Simulation summary

ordered In₀.₅Al₀.₅N [P3m1], on the lattice of ScAlN2 by GGA-PBE → hole mass (harmonic mean over directions) 0.645 m_e
Ge3Si3N8 [P31c], +1% biaxial strain in the (0001) plane by GGA-PBEsol → hole mass (harmonic mean over directions) 1.340 m_e, energy relative to the unstrained cell 2.792 meV/atom, mean in-plane stress, positive in tension 4.068 GPa
ZrSi₂O₆ [C222] by GGA-PBEsol (remark: doubtful) → hole mass (harmonic mean over directions) 1.892 m_e
alpha-magnesium sulphate by GGA-PBEsol (remark: doubtful) → hole mass (harmonic mean over directions) 2.109 m_e
ordered Ge₀.₂Si₀.₈C [I-4] by AM05 → hole mass (harmonic mean over directions) 0.469 m_e
tungstic oxide [P2₁/c] by LDA (remark: doubtful) → hole mass (harmonic mean over directions) 2.449 m_e
cubic perovskite AlBiO₃, at 10 GPa by r2SCAN+SOC (remark: doubtful) → hole mass (harmonic mean over directions) 1.172 m_e
Pb₄Zr₂Sb₂O₁₃ [Imm2], at 6 GPa by GGA-PBE (remark: doubtful) → hole mass (harmonic mean over directions) 0.882 m_e
SnC₂O₆ [C222] by SCAN → hole mass (harmonic mean over directions) 2.464 m_e
ScAl₄BN₆ [P3m1], on the lattice of GaAl4BN6 by GGA-PBE → hole mass (harmonic mean over directions) 1.076 m_e
gold monobromide [I4₁/amd], at 2 GPa by r²SCAN → hole mass (harmonic mean over directions) 0.470 m_e
Sn₂ZrGeO₈ [Pmm2] by mBJ → hole mass (harmonic mean over directions) 2.087 m_e
WSSe, 2D form, +3% uniaxial strain in its plane, at right angles to a shortest lattice vector by RPBE → hole mass (harmonic mean over directions) 0.411 m_e
10H-zinc(II) sulfide, +1.6% biaxial strain in the (0001) plane by r²SCAN → hole mass (harmonic mean over directions) 0.412 m_e, energy relative to the unstrained cell 4.815 meV/atom, mean in-plane stress, positive in tension 2.560 GPa [expt.: unstrained ZnS (phase not stated): hole mass 0.58 m_e (300 K, zincblende and wurtzite not distinguished)]
HfTi₂SiO₈ [Pmm2] by revTPSS → hole mass (harmonic mean over directions) 1.862 m_e
rock-salt magnesia, -1.5% uniaxial strain along [110] by PW91 → hole mass (harmonic mean over directions) 0.858 m_e, energy relative to the unstrained cell 2.000 meV/atom, uniaxial stress, positive in tension -4.473 GPa